First-principles data

compound & symmetry & case & theory & remark & result \\
\hline
Ta$_{2}$Fe$_{6}$B & Fm$\bar{3}$m, #225 & - & DFT (PBEsol) & - & lattice constant a 7.352 Å \\
Ba$_{5}$Sr$_{2}$ & R$\bar{3}$m, #166 & - & DFT (PBEsol) & - & elastic constant C33 26.00 GPa; elastic constant C44 5.45 GPa; Poisson's ratio (Hill average) 0.238; longitudinal speed of sound in a polycrystal 2.264 km/s; transverse speed of sound in a polycrystal 1.327 km/s; elastic Debye temperature 114.4 K \\
magnesium germanium nitride (MgGeN$_{2}$) & I$\bar{4}$2d, #122 & (110) surface plane, thickness t = 5.0 Å & revTPSS & doubtful: it includes the strain energy of another functional's geometry & surface energy 1.84 J/m2 \\
CaCu$_{2}$Al$_{2}$(100) slab & P4/nmm, #129 & thickness t = 6.2 Å & DFT (PBEsol) & doubtful & density of states within about 0.2 eV of the Fermi level 0.524 states/eV per atom \\
Cd$_{5}$Hg$_{7}$S$_{12}$ & Pm, #6 & - & Stillinger-Weber (force field) & - & transverse speed of sound in a polycrystal 2.176 km/s; elastic Debye temperature 247.4 K \\
BaCaZn(110) slab & I4mm, #107 & thickness t = 13.6 Å & DFT (r2SCAN) & - & surface energy 0.45 J/m2 \\
nickel monoselenide (NiSe) & R$\bar{3}$m, #166 & substitutional Sb on the Ni site, 1-in-14 replacement & DFT (LDA) & - & density of states within about 0.4 eV of the Fermi level 0.785 states/eV per atom \\
Pd2Au2Bi & - & (100) film, about 14 Å thick (on the ordered crystal's own axes) & DFT (PBEsol) & - & work function 4.88 eV \\
NaAlP$_{2}$Se$_{6}$ & C2, #5 & - & vdW-DF3-opt2 & doubtful: it includes the strain energy of another functional's geometry & formation energy -0.47 eV/atom \\
Nb$_{2}$Pt$_{3}$S$_{6}$Se$_{4}$ & P3m1, #156 & neutral S monovacancy (site 1 of 6), 45-atom host supercell & r²SCAN+D3(BJ) & - & density of states within about 0.4 eV of the Fermi level 0.230 states/eV per atom \\
Hf$_{2}$Ge & P$\bar{6}$2m, #189 & substitutional Ti on the Hf site (11-fold site), 1-in-18 replacement & DFT (r2SCAN) & - & lattice constant a 7.329 Å; lattice constant c 3.730 Å; mean distance from the doped site to its 11 nearest neighbours 3.034 Å; change in volume per atom -0.663 % \\
Nb$_{3}$Ru & Fm$\bar{3}$m, #225 & substitutional Ti on the Nb site (next to 8 Nb), 1-in-24 replacement & DFT (r2SCAN) & - & substitution energy 0.11 eV \\